Simulation summary

| compound | symmetry | case | theory | theoretical band gap Eg [eV] | experiment |
|---|---|---|---|---|---|
| 1T-tantalum(IV) selenide | P-3m1, No. 164 | +1% strain applied along the [1-100] axis | HSE06+D3(BJ) | 0.00 | unstrained TaSe2 (phase not stated): band gap 0 eV (a metal, no gap) |
| tungstenite (tungsten(IV) sulfide) | P63/mmc, No. 194 | - | optB88-vdW | 0.99 | band gap 1.35 eV (indirect, bulk) |
| SnS (stannous sulfide) | Cmc21, No. 36 | at 2 GPa | DFT-HSE06 | 0.98 | SnS (phase not stated) at ambient pressure: band gap 1.1 eV (indirect, bulk) |
| intermetallic W2RhAg | I4/mmm, No. 139 | - | DFT-r2SCAN | 0.00 | - |
| calcium thorium sulfide (Ca2ThS4) | Cmmm, No. 65 | - | r2SCAN+D3(BJ)-ATM | 2.75 | - |
| BaAgSeF | P4/nmm, No. 129 | uniaxial strain ∥ [100]: +3%, transverse dimensions constant | M06-SX | 2.24 | - |
| lithium tin phosphide (LiSnP) | P3m1, No. 156 | - | DFT-HSE06 | 0.72 | - |
| sodium scandium bismuth oxide (NaScBi2O6) | R3, No. 146 | biaxially strained by -3% in the (0001) plane | SCAN0 | 2.89 | - |
| Ga6P5Sb | P3m1, No. 156 | - | revM11 | 4.69 | - |
| PtIn2 | I4/mcm | on the lattice of RhIn2 | optB88-vdW | 0.00 | - |
| Hg2ZnSeTe2 | Imm2, No. 44 | at 3 GPa | DFT-HSE06 | 0.52 | - |
| MgCdSeTe | I212121, No. 24 | - | DFT-PBEsol | 1.22 | - |
| tantalum niobium cobalt boride (TaNbCo4B4) | Cmmm, No. 65 | - | DFT-r2SCAN | 0.00 | - |
| Sc2Se3 | Pnma | +3% biaxial strain in the (001) plane | PBE0+SOC | 1.54 | unstrained Sc2Se3 (Fddd): band gap 2.13 eV |
| tin silicide (SnSi7) | Cm, No. 8 | - | DFT-r2SCAN | 0.46 | - |
| cesium gallium bromide (CsGaBr3) | C2/m, No. 12 | - | DFT-HSE06 | 4.02 | - |